{"formula": "otherwise clean InSb(110) surface", "case": "reaction H* + H* → H2(g) (recombinative desorption) at two top atoms that face each other across a trough (In-H and Sb-H), 1.80 nm² surface cell", "xc": "r2SCAN+rVV10", "qB(reacting In, TS) [e]": 0.61, "qB(reacting Sb, TS) [e]": -0.27}
{"formula": "clean bixbyite-type In2O3(111)", "case": "etch step *InCl2 + HCl(g) → *InCl2-Cl + H (on 1 O) (HCl splitting its H-Cl bond; once the site has reacted with 2 HCl), 1.78 nm² surface cell", "xc": "r2SCAN+rVV10", "remark": "the reference surface relaxed to a lower form; charges from the smooth valence density", "AIM atomic charge of the reacting In at the TS geometry [e]": 1.92, "AIM atomic charge of the reacting O at the TS geometry [e]": -1.23, "AIM atomic charge of the reacting Cl at the TS geometry [e]": -0.42, "AIM atomic charge of the reacting H at the TS geometry [e]": 0.39}